{"compound": "AuNa2Sb", "space_group": "Cmcm", "system": "vacancy on the Sb sublattice", "method": "DFT-HSE06", "(1+/0) charge transition level above the VBM [eV]": 0.67, "donor ionization energy (1+/0) [eV]": 0.00}
{"compound": "HfCu2Te2S", "space_group": "C2/m", "system": "H interstitial", "method": "r²SCAN with HSE06 band edges", "(1+/0) charge transition level above the VBM [eV]": 0.18, "donor ionization energy (1+/0) [eV]": 0.23}
{"compound": "ZrHfO4", "space_group": "Pc", "system": "Sc on the Hf site complexed with W on the Hf site, ordered alloy phase", "method": "DFT-r2SCAN", "remark": "some electrons of Sc_Hf–W_Hf(-4) may be the host's own; some electrons of Sc_Hf–W_Hf(-5) may be the host's own", "(4−/5−) charge transition level above the VBM [eV]": 4.65}
{"compound": "Cd4TeSe2S", "space_group": "I-42m", "system": "vacancy on the Se sublattice", "method": "DFT-HSE06", "remark": "further charges may be stable", "(2+/0) charge transition level above the VBM [eV]": 1.13, "(2+/0) charge transition level below the CBM [eV]": 0.43}